DFT results

Compound, Symmetry, Case, Functional, Result
NVZr3, Cmcm, cell parameters taken from Zr3AlN, optB88-vdW, calculated band gap Eg 0.0 eV
InAlPAs, P3m1, -1.6% biaxial strain in the (0001) plane, PBE, strain energy per atom 5.633 meV per atom; mean in-plane stress (negative in compression) -2.307 GPa
ordered PtS0.25SeTe0.75, Cm, -, PBE+D3(BJ), density of states within about 0.4 eV of the Fermi energy 0.318 states/eV per atom
C2VZr, P4/mmm, (001)-plane biaxial strain: -1.5%, PBEsol, a-axis lattice constant 3.097 Å; lattice parameter c 4.403 Å; density ρ 6.536 g/cc; average nearest-neighbor distance 2.190 Å; minimum distance from V to its nearest neighbors 2.190 Å; d_max from V to its first coordination shell 2.202 Å
ordered ScGa0.5Al0.5O3, Cm, -, PBEsol, density ρ 4.290 g/cc; average nearest-neighbor distance 1.923 Å; a-axis lattice constant 11.77 Å; cell length b 3.054 Å; lattice parameter c 6.362 Å; β (conventional cell) 106.9 °
ordered SnS0.4Se0.6, R-3m, -, LDA, formation enthalpy -0.6 eV/atom
YScAlN3, P3m1, -, PBEsol, Voigt–Reuss–Hill shear modulus 122.8 GPa; Young's modulus E in the Hill approximation 306.6 GPa; second-order elastic constant C11 371.9 GPa; second-order elastic constant C12 131.2 GPa; second-order elastic constant C13 97.88 GPa
Ni6O8Zn, P-1, -, PBE+U, magnetization M 0.4 μ_B/atom